HSE06 on r2SCAN+rVV10 geometries predicts that a substrate-free HfO2 film 2 cation layers thick, cut parallel to the (110) plane of the tetragonal P42/nmc crystal (indices in the a, b, c = 3.6, 3.6, 5.2 Å setting, adsorbate-free, no symmetry breaking allowed) (remark: not checked against measurements) has a total energy of the corresponding bulk phase relative to the bulk m-phase (P21/c) of 154.7 meV per cation.

one-shot HSE06 on r2SCAN+rVV10 orbitals and geometries predicts that a substrate-free Hf0.5Zr0.5O2 film 8 cation layers thick, cut parallel to the (100) plane of the tetragonal P42/nmc crystal (planes indexed in a 3.6 × 3.6 × 5.2 Å lattice, alternating hafnium and zirconium planes, NH replacing oxygen at 3 site(s) per 37 Å² on each face) (remark: not checked against measurements) has a total energy of the corresponding bulk phase relative to the bulk m-phase (P21/c) of 125.5 meV per cation.

HSE06 on r2SCAN+rVV10 geometries predicts that a substrate-free ZrO2 film 2 cation layers thick, cut parallel to the (110) plane of the tetragonal P42/nmc crystal (indices in the a, b, c = 3.6, 3.6, 5.2 Å setting, adsorbate-free, no symmetry breaking allowed) (remark: not checked against measurements) has a total energy of the corresponding bulk phase relative to the bulk m-phase (P21/c) of 95.3 meV per cation.